DFT results

Q: What does HSE06 give for gallium-site lead (PbGa) (3-fold site) in intermetallic Ba2Sr3InGa5 [P-6m2] (1/20 substitution)?
A: The average DOS within approximately ±0.4 eV of the Fermi level is 0.490 states/eV per atom.

Q: What does r²SCAN give for the (0 1 0) facet of zirconium titanium platinum silicide (ZrTiPt2Si2) [Pmc21] (film thickness 7.4 Å)?
A: The average DOS within approximately ±0.2 eV of the Fermi level is 0.803 states/eV per atom.

Q: What does WC give for sulfur-site bromine (BrS) (6-fold site) in niobium sulfide (Nb3S4) [P63/m] (4.17% Br-doped)?
A: The average DOS within approximately ±0.4 eV of the Fermi level is 0.444 states/eV per atom.

Q: What does r²SCAN give for Nb substituting for V in Ti3VC2P2 [P3m1] (1 in 4)?
A: The substitutional energy is -0.15 eV.

Task: estimate the vdW-DF2 result for Al3Y9S2O [P-3m1].
Answer: average DOS within approximately ±0.4 eV of the Fermi level 0.727 states/eV per atom

Task: estimate the HSE06 result for L12 SnPt3 (3 1 1) [Pm-3m] (film thickness 6.0 Å).
Answer: work function φ 4.96 eV

Q: What does PBEsol give for the (0 1 0) facet of lead tin sulfide (PbSnS3) [Pnma] (film thickness 7.8 Å)?
A: The γ_surf is 0.41 J m-2.

Task: estimate the r²SCAN+D3(BJ)+SOC result for yttrium-site rhodium (RhY) in M'-type TaYO4 (1/4 substitution).
Answer: substitutional energy 9.47 eV

Q: What does PBEsol give for the neutral palladium vacancy (VPd) in intermetallic Pd2Au5Ag [Pbam] (cell size N_atoms = 32)?
A: The average DOS within approximately ±0.4 eV of the Fermi level is 0.340 states/eV per atom.

Q: What does r²SCAN+rVV10 give for TlAsTe2 (11-20) [R3m] (film thickness 10.4 Å)?
A: The γ_surf is 0.34 J m-2.

Task: estimate the MS0 result for intermetallic Ni2MnGa (1 0 0) [I4/mmm] (film thickness 7.5 Å).
Answer: average DOS within approximately ±0.2 eV of the Fermi level 0.554 states/eV per atom, electron spin polarization in an energy window around E_F -31.40 % and largest on-site spin moment 4.129 Bohr magnetons

Task: estimate the PBEsol result for vanadium-site niobium (Nb_V) in vanadium iron silicide (V2Fe3Si) [P63/mmc] (1/12 substitution).
Answer: average DOS within approximately ±0.4 eV of the Fermi level 1.155 states/eV per atom, electron spin polarization in an energy window around E_F -0.26 %, total magnetization of the cell 26.91 Bohr magnetons and largest on-site spin moment 1.417 Bohr magnetons

Q: What does HSE06 give for hafnium arsenide (Hf2As) [P-62m]?
A: The average DOS within approximately ±0.2 eV of the Fermi level is 0.556 states/eV per atom.

Task: estimate the HSE06+D3(BJ) result for sulfur-site phosphorus (PS) in KN2O2SF5 [P21/m] (1/4 substitution).
Answer: theoretical largest gap near E_F 3.200 eV, theoretical electronic gap between occupied and empty levels 2.391 eV, total magnetization of the cell 1 Bohr magnetons and largest on-site spin moment 0.406 Bohr magnetons

Task: estimate the mBEEF result for intermetallic LiTaCoGa [F-43m].
Answer: hole conductivity effective mass (directional harmonic mean) 0.452 m₀

Q: What does LDA give for the neutral indium vacancy (VIn) (site 2 of 4) in Ga3In4As2Sb5 [P1] (cell size N_atoms = 28)?
A: The average DOS within approximately ±0.4 eV of the Fermi level is 0.464 states/eV per atom.

Q: What does PBEsol give for chromium-site tantalum (TaCr) (site 3 of 3) in barium chromium oxide (Ba5Cr5O14) [P-3m1] (1/5 substitution) (remark: not the ground state)?
A: The substitutional energy is -2.15 eV.

Q: What does r²SCAN give for intermetallic Ag7Cu2 [P-3m1]?
A: The average DOS within approximately ±0.4 eV of the Fermi level is 0.263 states/eV per atom.

Task: estimate the LDA result for a two-dimensional structure of magnesium zinc tin oxide (MgZnSn6O8) (remark: doubtful).
Answer: electron affinity (EA) 2.81 eV

Q: What does r²SCAN give for the neutral arsenic vacancy (VAs) (site 3 of 4) in AlIn2As2Sb [P1] (cell size N_atoms = 24)?
A: The average outward relaxation of the first-neighbor shell around the defect is -0.243 Å and the largest atomic shift in the host crystal is 0.745 Å.

Q: What does r²SCAN+SOC give for intermetallic ScZrBi (1 0 0) [P4/nmm] (film thickness 10.6 Å)?
A: The γ_surf is 1.24 J m-2.

Q: What does r²SCAN give for the (101) surface of Mo4Rh5Zn [P4/mmm] (5.4 Å film)?
A: The work function φ is 4.20 eV.

Q: What does r²SCAN0 give for a neutral scandium-on-indium antisite defect (ScIn) (site 1 of 3) in yttrium scandium indium nitride (YSc2In3N6) [P4mm] (cell size N_atoms = 48)?
A: The theoretical largest gap near E_F is 2.450 eV and the theoretical electronic gap between occupied and empty levels is 2.450 eV.

Q: What does SevenNet-0+D3(BJ) (machine-learned potential) give for magnesium titanium oxide (Mg2TiO4) [P4122]?
A: The E_f is -2.99 eV atom⁻¹.
In the lab, Mg2TiO4 (Fd-3m) shows a formation enthalpy of -2163.3 kJ/mol, or -3.203 eV/atom (298 K).